{"compound": "amorphous In-Ga-Zn oxide (In:Ga:Zn = 1:2:1)", "system": "Ga atom (neighbours O at 1.81, 1.85 and 1.97 Å; nearest metal Ga at 2.87 Å; 1.75 Å from the defect) with the most spin in its sphere at an O vacancy (charge +1; the missing O was bonded to 1 In and 2 Ga; nearest metals Ga at 1.7 Å, In at 2.0 Å, Ga at 2.4 Å, Zn at 2.7 Å and Ga at 3.6 Å)", "method": "HSE06 on r²SCAN geometries", "remark": "not checked against measurements; a learned potential made the glass; this method's Ga and In couplings were 30 to 70% too small in two measured radicals; the isotropic part lacks core polarization; this form is never the stable one in HSE06", "isotropic ⁶⁹Ga hyperfine coupling [MHz]": 1525, "principal ⁶⁹Ga hyperfine value (smallest in size) [MHz]": 1462, "principal ⁶⁹Ga hyperfine value (middle in size) [MHz]": 1465, "principal ⁶⁹Ga hyperfine value (largest in size) [MHz]": 1649}
{"compound": "a-SiO2 with F at an areal density of 4.1 × 10¹⁴ cm⁻²", "system": "etch step (*O)SiF3 + HF(g) + HF(g) → *OH + HF(g) + SiF4(g) (HF breaking the last Si-O back bond, with a second HF as the proton's relay; once the site has reacted with 1 HF), at the Si that starts bonded to F at 1.56, F at 1.57, F at 1.57 and O at 1.61 Å, whose 1.61 Å bond breaks, 1.45 nm² cell", "method": "r²SCAN+rVV10", "remark": "one patch of a glass that a learned potential made; one site of one small amorphous model; the surface is metastable, as it has a lower form; charges from the smooth valence density", "Bader charge of the reacting O atom at the transition state [e]": -1.56, "Bader charge of the reacting Si atom at the transition state [e]": 3.30}